At the PBEsol level, a 5-atom Cu cluster on Si(111), with one H on each top Si atom (lowest form found, unreacted with the surface) (remark: the same calculation in r2SCAN+rVV10 missed its lab check; a larger cell may hold a lower, longer shape; rests on an intact structure that is metastable against reacting with the surface) shows an energy per atom relative to the bulk metal of 1.37 eV, a binding energy per atom against free atoms (positive if bound) of 2.71 eV and an energy to split into adsorbed clusters of 3 and 2 atoms of 1.71 eV.